Calculated properties

According to LAK on r2SCAN geometries, an O atom (bonded to 2 Ga and 1 Zn; 2.68 Å from the defect) at an O vacancy (charge 0; the missing O was bonded to 2 Ga and 1 Zn; nearest metals Ga at 1.5 Å, Ga at 1.7 Å, Ga at 3.5 Å, Ga at 3.6 Å and Zn at 3.6 Å) in Ga-Zn-O in the amorphous phase (Ga:Zn at. ratio 1:1) (remark: such values missed their lab check; a learned potential made the glass; includes a lasting rearrangement of the glass) has a ¹⁷O quadrupolar coupling constant C_Q of 4.61 MHz. At the r2SCAN level, a Zn atom (bonded to 4 O; 2.65 Å from the defect) at an O vacancy holding one H (charge -1; as H on metal; the missing O was bonded to 3 Ga; nearest metals Ga at 1.9 Å, Ga at 2.0 Å, Ga at 2.5 Å, Ga at 2.9 Å and Zn at 3.0 Å) in Ga-Zn-O in the amorphous phase (Ga:Zn at. ratio 5:1) (remark: such values missed their lab check; a learned potential made the glass; metals trap two of the electrons; includes a lasting rearrangement of the glass) shows a ⁶⁷Zn quadrupole coupling constant (C_Q) of -19.0 MHz and a ηQ of 0.63. At the TASK level, an O vacancy near the interface of Al2O3 on In-terminated InP(001) (0.7 Å into the amorphous Al2O3 from interface 2, the lower cation-terminated (001) face of InP against Al2O3, at a site bonded to 2 Al + 1 In) (remark: one site in one model; shallow levels aren't counted) shows a thermodynamically stable charge state for all Fermi levels in the InP gap of 0.00 e. According to HSE06-D3(BJ)//r2SCAN+rVV10 with a ωB97M-V cluster correction, the etch step (*Si)3Si(CH3) + HF(g) + HF(g) → (*Si)3SiF + CH4(g) + HF(g) (HF replacing CH3, with a second HF as the proton's relay) on (111)-oriented Si with 100% of its top-layer atoms carrying one CH₃ apiece (cell area 1.15 nm²) (remark: r2SCAN+rVV10 missed its lab check on barriers; a lower path may exist) has a barrier height ΔE‡ above the adsorbed pre-reaction complex of 2.35 eV, a barrier height relative to the separated reactants of 1.91 eV and a reverse barrier from the adsorbed products of 3.70 eV. According to harmonic transition-state theory on rev-vdW-DF2, the reaction Al(CH3)2(Cp)* → Al(CH3)(Cp)* + CH3* on Al-terminated Ni2Al3(10-11) (remark: this method missed its lab check on barriers; an adsorbate's ring lies on the surface, and has nearly left its metal) has a log10(kf/s⁻¹) at 200 °C of 8.4, a log10(kf/s⁻¹) at 300 °C of 9.5 and a log10(kf/s⁻¹) at 400 °C of 10.4. According to G0W0@ωB97X-D3(BJ)//ωB97X-D3(BJ), gaseous AlH3(NEtMe2) (name: (ethyldimethylamine)trihydridoaluminium (DMEAA)) (remark: not checked against measurements) has an ionization energy of occupied level 2, counted from the highest, degenerate levels grouped of 11.1 eV, an ionization energy of occupied level 3, counted from the highest, degenerate levels grouped of 13.2 eV, an ionization energy of occupied level 4, counted from the highest, degenerate levels grouped of 13.3 eV, an ionization energy of occupied level 5, counted from the highest, degenerate levels grouped of 13.4 eV, an ionization energy of occupied level 6, counted from the highest, degenerate levels grouped of 13.7 eV and an ionization energy of occupied level 7, counted from the highest, degenerate levels grouped of 14.1 eV. According to LAK on r2SCAN geometries, a Ga atom (neighbours O at 1.83, 1.84 and 1.91 Å; H at 1.57 Å; nearest metal Ga at 2.98 Å; 1.57 Å from the defect) at an O vacancy with one H 3.5 Å away (charge -1; as H on metal; the missing O was bonded to 2 In and 1 Ga; the metals nearest to the vacant site are In at 1.7 Å, In at 1.8 Å, In at 2.1 Å, In at 3.0 Å and In at 3.6 Å) in In-Ga-Zn oxide (amorphous, 4:1:1 metal atomic ratio) (remark: such values missed their lab check; a learned potential made the glass; it may ionize in a larger cell; metals trap two of the electrons, and in HSE06 such forms are almost never as stable as charge +1) has a C_Q (e²qQ/h) of ⁷¹Ga of 18.9 MHz and a ηQ of 0.78. According to HSE06, a Mn substitutional on Sn in rutile stannic oxide (P4₂/mnm) (charge +1, S = 2, approximately C2v symmetry) has a summed spin population Σρ(Mn) of 2.96 electrons, a summed spin population Σρ(O) of 1.03 electrons and a summed spin population Σρ(Sn) of 0.01 electrons. At the HSE06-D3(BJ)//r2SCAN+rVV10 level, the reaction Ca* + CO(g) → Ca(CO)* at a top Ca atom (originally bonded to 7 F) on CaF₂(111) slab (1.52 nm² supercell) (remark: not checked against measurements) shows a ligand uptake energy (negative = exothermic) of -0.25 eV. At the r2SCAN ΔSCF on r2SCAN+rVV10 geometries level, a surface Hf atom (bonded to 4 F and O, and to O and C of the adsorbate; 0.2 Å below the adsorbate-free surface's top heavy atom) beside intact adsorbed AlMe2(OiPr) on surface-fluorinated (-111)-oriented monoclinic HfO₂ (fluorine areal density 18.3 nm⁻²) (surface concentration Γ = 0.76 nm⁻²) (remark: its lab check passed, but had no case like this; the surface is metastable, as it has a lower form; its calibration, in a metal, may not carry over; a bond of the surface opens; less sure, as electrons probably drifted into a level that the hole pulls down; less sure for a transition metal in a compound) shows a Hf 4f7/2 BE (vs. E_vac of the adsorbate-free surface, one-point calibration to experiment) of 24.99 eV. At the HSE06-D3(BJ)//r2SCAN+rVV10 with a ωB97M-V cluster correction level, the etch step (*O)2SiF2 + HF(g) + H2O(g) → (*O)SiF3 + *OH + H2O(g) (HF breaking the Si-O back bond, with H2O as the proton's relay; once the site has reacted with 1 HF) on amorphous SiO2 with 1.4 free OH per nm² (at the Si that starts bonded to F at 1.58, F at 1.58, O at 1.59 and O at 1.60 Å, whose 1.60 Å bond breaks, 1.45 nm² cell) (remark: r2SCAN+rVV10 missed its lab check on barriers; a higher saddle may lie on the way; one patch of a glass that a learned potential made; one site of one small amorphous model; the saddle covers only a later part of the step; the saddle covers only part of the step; the saddle may be that of another motion; the surface is metastable, as it has a lower form) shows a reverse barrier from the adsorbed products of 0.81 eV. At the r2SCAN+rVV10 level, a neutral As atom on Si's site in (11-20) face of 4H-SiC terminated by hydrogen (cell area 1.07 nm²) (remark: its k-points omit Γ, so the gap may be too wide) shows a calculated gap of the thin slab with its surface states (with As in the fifth atomic layer) of 0.10 eV and a calculated gap of the thin slab with its surface states (with As in the top atomic layer, without that site's H) of 3.45 eV. According to optB86b-vdW, an antiparallel bilayer of MoGe2N4 in AbBcBbA CbBaBbC stacking (stacking sequence read from the bottom up, capital letters denote anions) (remark: not checked against measurements) has an E − E(AbBcBbA BaAcAaB) of 39.75 meV per unit cell, an interlayer spacing d (between the facing atomic planes) of 2.983 angstrom, an interlayer shear mode (SM) frequency for rigid layers of 10.0 cm⁻¹ and an interlayer breathing mode frequency in the rigid-layer approximation of 25.4 cm⁻¹. At the rev-vdW-DF2 level, RhH(PF₃)₄ adsorbed on PF₃-precovered Rh(111) with 1.9 PF₃ per nm² (supercell area of 1.57 nm²) shows a net charge of the adsorbed species by Bader analysis of -0.45 e, a ΔΦ (after minus before adsorption) of 0.26 eV and a wavenumber of the stiffest harmonic adsorbate mode of 1231 cm⁻¹. At the RPBE//rev-vdW-DF2 level, Al(CH3)2 adsorbed on Al/Ni-terminated NiAl(110) precovered with 3.0 Me-amd per nm² (1.64 nm² cell, Me-amd: N,N'-dimethylacetamidinate) (remark: the same calculation in rev-vdW-DF2 missed its lab check on clean surfaces; the clean surface's cell may differ in width) shows an adsorption energy penalty vs. the clean surface (positive = weaker binding) of 1.90 eV. According to optB88-vdW//rev-vdW-DF2, Co(CO)₃(NO)* → Co(CO)₂(NO)* + CO* on the Al/Co-terminated CoAl(110) surface with 14.3 preadsorbed Al atoms/nm² (supercell area of 0.91 nm²) (remark: the same calculation in rev-vdW-DF2 missed its lab check on clean surfaces' barriers; the surface itself rearranges; only an estimate, as no saddle converged) has an ETS relative to the gas-phase reactant of -2.79 eV and a difference in gas-referenced transition-state energy between the covered and clean surfaces (covered − clean) of -0.13 eV. According to r2SCAN, an O atom (bonded to 2 In and 1 Ga; 3.93 Å from the defect) at interstitial H (charge -1; as H on metal; nearest metals In at 1.8 Å, In at 2.0 Å, Zn at 2.5 Å, Zn at 2.7 Å and In at 2.9 Å) in In-Ga-Zn oxide (amorphous, 5:1:3 metal atomic ratio) (remark: not checked against measurements; a learned potential made the glass; usually not the lowest form at this charge; without the cell's charged background, about 0.2 eV higher per unit of positive charge; with the core hole its sign may differ) has an initial-state contribution to the O 1s binding energy shift from the average over O atoms in the defect-free film of -0.36 eV and an initial-state O 1s core-level binding energy shift relative to the same atom in the defect-free structure of -0.29 eV. At the RPBE on r2SCAN geometries level, an Ag substitutional on N in tantalum mononitride (P-62m) (rich limits from the elemental reference phases or the onset of spontaneous vacancy formation, neglecting secondary compound phases) (remark: not checked against measurements; may not be converged with the cell's size) shows a solution energy of Ag under Ta-rich conditions, relative to bulk Ag of 7.52 eV and a solution energy of Ag under N-rich conditions, relative to bulk Ag of 9.48 eV. At the r2SCAN+rVV10 on rev-vdW-DF2 geometries level, an ordered monolayer of the thiol C6H5F9S (R-SH → RS* + H*, R = 1H,1H,2H,2H-perfluorohexyl, H* on a surface anion) on clean anatase TiO₂(101) surface (packing density 2.07 molecules/nm², 2 per supercell) (remark: this kind of calculation missed its lab check; such changes were mostly too negative; protons moved, so the layer isn't quite the equation's product) shows a WF shift vs. uncoated substrate (flat-band vacuum-level step) of -0.75 eV. According to rev-vdW-DF2, an ordered monolayer of the amine C12H27N (R-NH2 → RNH2*, R = dodecyl) on unmodified nickel (111) (packing density 5.5 molecules/nm², 2 per supercell) (remark: this kind of calculation missed its lab check) has a d_SAM (top uncoated-surface atom to top adsorbate atom, excl. H) of 16.4 angstrom. At the HSE06 level, an N vacancy with added H near the interface of Al2O3 on GaN(0001) (6.2 Å into the GaN from interface 2, the N face, (000-1), of GaN against Al2O3) (remark: one site in one model; this method missed its lab check) shows a Fermi contact coupling of 69Ga at the atom carrying the most spin, charge state +1 of 771.8 MHz. According to PBEsol + dilute-defect thermodynamics with r2SCAN vibrations, a Si antisite on the Mo site in molybdenum disilicide (I4/mmm) (remark: not checked against measurements; may not be converged with the cell's size) has a lg cd at thermal equilibrium, 400 °C, stoichiometric material, cd per lattice site of -25.7, a log10 of the equilibrium defect site fraction (per lattice site) at 400 °C, 0.2 at.% Mo excess of -56.0 and a log10 of the equilibrium defect site fraction (per lattice site) at 400 °C, 0.2 at.% Si excess of -3.9. At the HISS level, an O vacancy with added N near the interface of amorphous Al2O3 on β-Ga2O3(-201) (0.7 Å into the amorphous Al2O3 from interface 2) (remark: one site in one model; a metastable level in HSE06; the defect moves or rebonds away from this site; includes a wider rearrangement of the stack; the same calculation in HSE06 missed its lab check) shows a (+3/+2) defect level above EV of β-Ga₂O₃ of 2.39 eV. At the HSE06 on r2SCAN geometries level, a Zn atom (bonded to 4 O; to 5 O without the defect; 2.73 Å from the defect) at an O vacancy (charge +2; the missing O was bonded to 4 Zn; nearest metals Zn at 2.4 Å, Zn at 2.5 Å, Zn at 2.7 Å, Zn at 2.8 Å and Zn at 3.2 Å) in Ga-Zn-O in the amorphous phase (Ga:Zn at. ratio 1:2) (remark: such values missed their lab check; a learned potential made the glass; the sign means little, as η is near 1) shows a ⁶⁷Zn quadrupole coupling constant (C_Q) of 26.3 MHz.